DFT results

SnAg2BaS4 in I222, strained +2.25% in shear between [100] and [010] by PBE => theoretical smallest direct gap 0.986 eV